crystal  symmetry  system  functional  remark  result
RhNi2Te6  P-31m  (10-10) surface, 17.5 Å film  r²SCAN+rVV10  -  surface energy 0.85 J/m^2
HfRuCo2B  P2/m  -  vdW-DF2  -  average DOS within approximately ±0.4 eV of the Fermi level 0.502 states/eV per atom; spin polarization P close to the Fermi level -25.12 %; largest local magnetic moment (spin contribution) 0.480 Bohr magnetons
AlPTe2Se2  P1  -  r²SCAN  -  average electron effective mass 0.59 mₑ
IrRhNi2  I-4m2  (100) surface plane, film thickness 7.2 Å  r²SCAN+rVV10  -  surface energy 3.14 J/m^2
spinel Mg2VO4  -  chlorine-on-oxygen substitution, Cl doping level: 6.25%  BEEF-vdW  -  average DOS within approximately ±0.4 eV of the Fermi level 0.340 states/eV per atom; spin polarization P close to the Fermi level 99.79 %; net magnetic moment of the simulation cell (spin only) 4.998 Bohr magnetons; largest local magnetic moment (spin contribution) 1.697 Bohr magnetons
Rh2Ga5  P-1  neutral rhodium-on-gallium antisite defect (12-fold site), 28-atom supercell  WC  -  average DOS within approximately ±0.4 eV of the Fermi level 0.282 states/eV per atom
Ti2C (dititanium carbide)  I41/amd  gold-on-titanium substitution, on 1 of 16 sublattice sites  HSE06  -  substitution energy E_sub 3.08 eV
SrPdCuAsSb  P4/nmm  -  GGA-PBEsol  -  B_0 84 GPa
CoPtCu  I4mm  (100) surface plane, film thickness 5.3 Å  HSE06  -  average DOS within approximately ±0.2 eV of the Fermi level 0.288 states/eV per atom; spin polarization P close to the Fermi level -9.62 %; largest local magnetic moment (spin contribution) 2.354 Bohr magnetons
PtCu3  P63/mmc  gallium-on-platinum substitution, Ga doping level: 16.7%  HSE06  -  average DOS within approximately ±0.4 eV of the Fermi level 0.210 states/eV per atom
PdCo2Ge2  P4/mbm  (101) surface plane, film thickness 8.8 Å  r²SCAN  doubtful  nearest-neighbor distance averaged over all atoms 2.378 Å; film thickness (nucleus to nucleus) 8.261 Å; minimum distance between any two atoms 2.309 Å
CaMg5ZnCu  Imm2  -  r²SCAN  -  average DOS within approximately ±0.4 eV of the Fermi level 0.444 states/eV per atom
Y2Zn2Al  P4/mbm  (100) surface plane, film thickness 13.8 Å  HSE06  -  average DOS within approximately ±0.2 eV of the Fermi level 0.692 states/eV per atom
V4Au2CN  P-3m1  (10-10) surface plane, film thickness 7.6 Å  GGA-PBEsol  -  surface energy 2.70 J/m^2
Nb2RhAl3  P63/mmc  -  SCAN  -  ΔE_f -0.74 eV per atom
Ta2PdS6  C2/m  ruthenium-on-tantalum substitution, on 1 of 6 sublattice sites  vdW-DF2  -  substitution energy E_sub 3.29 eV